With r2SCAN, we obtain for Ta4W3Ru (space group Pmmm) a nearest-neighbour bond length d(Ta–Ru) of 2.76 Å and a nearest-neighbour bond length d(Ta–W) of 2.76 Å.